DFT results

ErBi2O4I (P4/mmm) by r²SCAN+rVV10 (remark: 4f moments left out) => net magnetization 0.0 μB/atom
W$_{5}$In$_{3}$LiO$_{20}$ (Pc, monoclinic) by r²SCAN => net magnetization 0.0 μB/atom
BeCu$_{2}$O$_{3}$ (I$\bar{4}$m2, tetragonal) by r²SCAN => volume 9 Å³ per atom
Sn$_{9}$Ce$_{2}$As$_{9}$ (R$\bar{3}$m, rhombohedral) by GGA-PBE => volume 26 Å³ per atom
CoNi$_{2}$F$_{6}$ (P4$_{2}$/mnm, tetragonal) by r²SCAN+U => volumetric mass density 4.72 g/cm³, formation energy with respect to competing phases 0 meV atom⁻¹
BaRh2P2 (I4/mmm) by r²SCAN+rVV10 => volumetric mass density 6.88 g/cm³, formation energy with respect to competing phases -93 meV atom⁻¹, atomization energy per atom 5.29 eV atom⁻¹, D(E$_{F}$) 0.62 per eV per atom
CdPbTl$_{2}$Se$_{4}$ (C2, monoclinic), compare: mixture by PBE against the same mixture => formation energy from competing phases (GGA-PBE) 71 meV atom⁻¹
ScNbO4 (P4/nbm) by r²SCAN+U => volume 11 Å³ per atom
PdBa$_{9}$ (P2$_{1}$/m, monoclinic) by r²SCAN => enthalpy of formation -0.1 eV atom⁻¹
Zr4PtSi4 (Amm2) by r²SCAN => enthalpy of formation -1.1 eV atom⁻¹
PdFeF$_{6}$ (P$\bar{1}$, triclinic) by r²SCAN+U => volume 13 Å³ per atom
CrRb$_{2}$O$_{3}$ (C2/c, monoclinic) by HSE => computed band gap E$_{g}$ 3.5 eV
Ir$_{2}$AcEr$_{6}$Po$_{2}$ (Imm2, orthorhombic) by r²SCAN => volume 28 Å³ per atom
CsTaTeO6 (Imma) by GGA-PBE => volumetric mass density 6.27 g/cm³, atomization energy per atom 5.28 eV atom⁻¹
NiZrHf (P4/mbm, tetragonal) by GGA-PBE => volume 18 Å³ per atom
Li$_{2}$MnO$_{6}$H$_{6}$ (R3, rhombohedral), ion: Li, by: vacancy by the learned potential PET-OMat (on structures that it relaxed and DFT didn't) => vacancy-mediated Li migration barrier (MLIP) 0.88 eV, activation energy for lithium migration in all three dimensions by the vacancy mechanism, from a machine-learned interatomic potential 1.11 eV